First-principles data

Formula & System & Functional & Remark & Result \\
\hline
InGaZnO4 (amorphous, low density, 5.53 g/cm³) & In atom (neighbours O at 2.14, 2.14, 2.19, 2.31 and 2.38 Å; H at 1.81 Å; nearest metal Zn at 3.17 Å; 1.81 Å from the defect) at interstitial H (charge -1; as H on metal; nearest metals In at 1.8 Å, In at 2.0 Å, In at 3.3 Å, Zn at 3.4 Å and Ga at 3.4 Å) & LAK ΔSCF on r2SCAN geometries & not checked against measurements; a learned potential made the glass; usually not the lowest form at this charge; without the cell's charged background, about 0.2 eV higher per unit of positive charge & ΔEB(In 3d) with respect to the pristine-film In average -0.15 eV \\
amorphous In-Ga-Zn-O (In:Ga:Zn = 5:1:3) & In atom (with a share of the trapped electrons; neighbours O at 2.17, 2.21 and 2.30 Å; nearest metal In at 2.94 Å; 1.35 Å from the defect) at an O vacancy (charge 0; the missing O was bonded to 2 In and 1 Zn; nearest metals In at 1.4 Å, In at 2.1 Å, Zn at 2.2 Å, In at 3.2 Å and Zn at 3.3 Å) & HSE06 ΔSCF on r2SCAN geometries & not checked against measurements; a learned potential made the glass & ΔEB(In 3d) with respect to the pristine-film In average 0.13 eV \\
amorphous In-Ga oxide (In:Ga = 3:1) & In atom (neighbours O at 2.08, 2.11, 2.19, 2.23, 2.46 and 2.48 Å; nearest metal Ga at 3.17 Å; 2.74 Å from the defect) at interstitial H (charge +1; as a hydroxyl; nearest metals In at 2.7 Å, In at 2.8 Å, In at 2.8 Å, In at 3.0 Å and In at 3.0 Å) & r2SCAN ΔSCF & not checked against measurements; a learned potential made the glass; includes a lasting rearrangement of the glass; without the cell's charged background, about 0.2 eV higher per unit of positive charge & ΔEB(In 3d) with respect to the pristine-film In average 0.49 eV \\
amorphous In-Ga-Zn-O (In:Ga:Zn = 4:2:3) & In atom (neighbours O at 2.11, 2.17, 2.19, 2.26 and 2.35 Å; H at 1.83 Å; nearest metal In at 3.03 Å; 1.83 Å from the defect) at an O vacancy holding one H (charge +1; as H on metal; the missing O was bonded to 3 In; nearest metals In at 2.0 Å, In at 2.5 Å, Zn at 2.8 Å, In at 2.9 Å and In at 3.3 Å) & r2SCAN ΔSCF & not checked against measurements; a learned potential made the glass; without the cell's charged background, about 0.2 eV higher per unit of positive charge & ΔEB(In 3d) with respect to the pristine-film In average -0.27 eV \\
amorphous InGaZnO4 with an amorphous SiO2 overlayer (model #2) & In atom (bonded to 5 O at 2.12 to 2.19 Å and 1 F at 2.36 Å; bonded to the added F; 1.8 Å into the amorphous InGaZnO4 from the interface) at an O vacancy with added 2 F (charge 0; 1.5 Å into the amorphous InGaZnO4 from the interface) in a stack & r2SCAN ΔSCF on HSE06 geometries & atoms' shifts narrowly missed their lab check; one small model of the interface; includes a wider rearrangement of the stack & ΔBE(In 3d) vs. the interior mean of defect-free amorphous InGaZnO4 0.73 eV \\
amorphous In-Ga-Zn-O (In:Ga:Zn = 1:1:4) & In atom (neighbours O at 2.08, 2.13, 2.14, 2.16 and 2.62 Å; nearest metal Zn at 3.02 Å; 2.49 Å from the defect) at interstitial H (charge +1; as a hydroxyl; nearest metals Zn at 2.3 Å, Zn at 2.4 Å, Zn at 2.4 Å, In at 2.5 Å and Zn at 2.6 Å) & r2SCAN ΔSCF & not checked against measurements; a learned potential made the glass; includes a lasting rearrangement of the glass; without the cell's charged background, about 0.2 eV higher per unit of positive charge & ΔEB(In 3d) with respect to the pristine-film In average 0.72 eV \\
amorphous In-Ga-Zn-O (In:Ga:Zn = 3:1:1) & In atom (neighbours O at 2.09, 2.10, 2.17, 2.20, 2.23 and 2.31 Å; nearest metal In at 3.14 Å), pristine, quenched model 3 & LAK ΔSCF on r2SCAN geometries & not checked against measurements; a learned potential made the glass & ΔEB(In 3d) with respect to the pristine-film In average -0.29 eV \\
amorphous In-Ga-Zn oxide (In:Ga:Zn = 3:1:2) & nearest metal to an H on metal at an O vacancy holding one H (charge +1) & r2SCAN ΔSCF & not checked against measurements; a learned potential made the glass; without the cell's charged background, about 0.2 eV higher per unit of positive charge; some sites aren't minima in HSE06; some sites include a lasting rearrangement of the glass & mean In 3d core-level binding-energy shift over 9 In sites (relative to the In mean in the defect-free film) 0.15 eV; ΔEB(In 3d) relative to the In average in the defect-free film (minimum of 9 In sites) -0.15 eV; highest In 3d core-level shift among 9 In sites, relative to the mean In 3d binding energy of the defect-free film 0.45 eV; ΔBE(In 3d) vs. the defect-free film's In mean, avg. of the 6 sites bonded to 4 O + 1 H 0.15 eV; ΔBE(In 3d) vs. the defect-free film's In mean, avg. of the 3 sites bonded to 5 O + 1 H 0.14 eV \\
In-Ga-O in the amorphous phase (In:Ga at. ratio 1:1) & In atom (neighbours O at 2.04, 2.07, 2.10, 2.16 and 2.27 Å; nearest metal In at 3.09 Å; 3.1 Å from the defect) at interstitial H (charge +1; as a hydroxyl; nearest metals Ga at 2.4 Å, In at 2.7 Å, Ga at 2.8 Å, In at 2.9 Å and In at 3.1 Å) & LAK ΔSCF on r2SCAN geometries & not checked against measurements; a learned potential made the glass; includes a lasting rearrangement of the glass; without the cell's charged background, about 0.2 eV higher per unit of positive charge & ΔEB(In 3d) with respect to the pristine-film In average 0.54 eV \\
amorphous HfO2 on amorphous InGa3Zn2O8 & In atom (bonded to 6 O at 2.03 to 2.48 Å; 3.9 Å from the defect's centre; 3.6 Å into the amorphous InGa3Zn2O8 from the interface) at C on O's site with added H (charge +3; 0.7 Å into the amorphous InGa3Zn2O8 from the interface) in a stack & PBEsol ΔSCF on HSE06 geometries & atoms' shifts narrowly missed their lab check; one small model of the interface; includes a wider rearrangement of the stack; atoms move off their sites; a lower structure may be missing & defect-induced shift in the In 3d binding energy of the same atom 0.51 eV; initial-state contribution to the In 3d core-level shift relative to the same atom without the defect 0.54 eV; final-state (screening) contribution to the In 3d binding energy shift relative to the same atom in the defect-free structure -0.03 eV \\
amorphous In-Ga-Zn-O (In:Ga:Zn = 4:1:1) & In atom (neighbours O at 2.06, 2.10, 2.10, 2.12 and 2.25 Å; nearest metal In at 3.05 Å), pristine, quenched model 2 & LAK ΔSCF on r2SCAN geometries & not checked against measurements; a learned potential made the glass & ΔEB(In 3d) with respect to the pristine-film In average -0.04 eV \\
amorphous In-Ga-Zn-O (In:Ga:Zn = 3:2:1) & In atom (with a share of the trapped electrons; neighbours O at 2.10, 2.13, 2.35 and 2.41 Å; nearest metal In at 2.89 Å; 2.85 Å from the defect) at interstitial H (charge -1; as a hydroxyl; nearest metals Zn at 2.3 Å, In at 2.5 Å, Ga at 2.6 Å, In at 2.8 Å and In at 3.4 Å) & LAK ΔSCF on r2SCAN geometries & not checked against measurements; a learned potential made the glass; it may ionize in a larger cell; metals trap two of the electrons, and in HSE06 such forms are almost never as stable as charge +1; without the cell's charged background, about 0.2 eV higher per unit of positive charge & ΔEB(In 3d) with respect to the pristine-film In average -0.87 eV \\
amorphous In-Ga oxide (In:Ga = 1:2) & In atom (neighbours O at 2.08, 2.17, 2.18, 2.25, 2.27 and 2.36 Å; nearest metal Ga at 3.17 Å), defect-free, quenched sample 1 & HSE06 ΔSCF on r2SCAN geometries & not checked against measurements; a learned potential made the glass & ΔEB(In 3d) with respect to the pristine-film In average 0.33 eV \\
In-Zn-O in the amorphous phase (In:Zn at. ratio 1:1) & In atom (neighbours O at 2.10, 2.16, 2.17, 2.18, 2.28 and 2.32 Å; nearest metal Zn at 3.10 Å; 3.83 Å from the defect) at interstitial H (charge +1; as a hydroxyl; nearest metals In at 2.5 Å, In at 2.6 Å, In at 2.9 Å, In at 3.2 Å and Zn at 3.2 Å) & r2SCAN ΔSCF & not checked against measurements; a learned potential made the glass; includes a lasting rearrangement of the glass; without the cell's charged background, about 0.2 eV higher per unit of positive charge & ΔEB(In 3d) with respect to the pristine-film In average 0.15 eV \\
amorphous In-Ga-Zn oxide (In:Ga:Zn = 2:1:1) & In atom (neighbours O at 2.07, 2.10, 2.15, 2.19 and 2.40 Å; nearest metal Zn at 3.31 Å; 3.0 Å from the defect) at interstitial H (charge +1; as a hydroxyl; nearest metals Zn at 2.3 Å, Zn at 2.3 Å, In at 2.6 Å, Ga at 2.8 Å and In at 3.0 Å) & r2SCAN ΔSCF & not checked against measurements; a learned potential made the glass; without the cell's charged background, about 0.2 eV higher per unit of positive charge & ΔEB(In 3d) with respect to the pristine-film In average 0.64 eV \\
amorphous In-Ga-Zn oxide (In:Ga:Zn = 1:1:2) & In atom (with a share of the trapped electrons; neighbours O at 2.11, 2.15, 2.42 and 2.63 Å; nearest metal Zn at 2.56 Å; 1.63 Å from the defect) at an O vacancy (charge 0; the missing O was bonded to 1 In and 3 Zn; nearest metals In at 1.6 Å, Zn at 1.8 Å, Zn at 2.3 Å, Zn at 2.4 Å and Ga at 3.6 Å) & HSE06 ΔSCF on r2SCAN geometries & not checked against measurements; a learned potential made the glass & ΔEB(In 3d) with respect to the pristine-film In average -0.12 eV \\